rhombohedral ZnMgO2 in R-3m, #166, (10-10) face, slab thickness = 3.5 Å by PBE → ionization potential (IP) 5.54 eV
orthorhombic Sn9Si3O16 in C222, #21, neutral interstitial H atom (H_i), relative to the pure elements, supercell of 28 atoms by r2SCAN → ΔEf 1.43 eV
cubic AuSb2 in Pa-3, #205, (001) face, slab thickness = 13.6 Å by PBE → specific surface energy 0.33 J/m^2
TaHfSe4, Cl on the Se site (Cl_Se) (next to 1 Hf and 2 Ta) in a sheet, doped with 4.17% chlorine by PBEsol → workfunction 5.12 eV
triclinic NbHf2TiC4 in P-1, #2, Cl on the C site (Cl_C) (next to 3 Hf, 1 Nb and 2 Ti), site fraction 1/16 by r2SCAN → unit-cell parameter a 3.224 Å, unit-cell edge length b 5.604 Å, c lattice constant 5.599 Å, ⟨d⟩ from the doped site to its 6 NNs 2.508 Å, volumetric strain based on volume per atom 3.015 %
Sr2ZrRuO6 in P4/mmm by PBEsol → V/N 12.9 Å³/atom
monoclinic Zn3Cd2MgO6 in Cm, #8, In on the Cd site (In_Cd) (site 2 of 2), site fraction 1/6 by PBE+D3(BJ) (remark: doubtful: it includes the strain energy of another functional's geometry) → substitutional energy -0.82 eV
rocksalt SrSe, (110) face, slab thickness = 6.6 Å by PBEsol → ionization potential (IP) 3.78 eV
tetragonal GaInSc2N4 in I4/mmm, #139 by PBE → V/N 11.6 Å³/atom
GeSi2C2Sn in P3m1, Bi substituting for Sn (site 2 of 2), 25% Bi by PBE+D3(BJ) (remark: doubtful) → electronic density of states near the Fermi level (within about 0.4 eV) 0.165 states/eV per atom
tetragonal AlGaCo2 in P4/mmm, #123, (110) face, slab thickness = 6.1 Å by SevenNet-l3i5 (machine-learned potential) → specific surface energy 1.58 J/m^2
In3Al3PAs5 in Pmm2 by PBE → unit-cell parameter a 4.173 Å, unit-cell edge length b 4.183 Å, c lattice constant 17.78 Å